Calculated properties

| Crystal | Symmetry | System | Method | Net spin moment (charge +3) [μB] | Net spin moment (charge +1) [μB] |
|---|---|---|---|---|---|
| wurtzite zinc oxide | P63mc | (F_O + V_O) complex | HSE06 | 0 | 0 |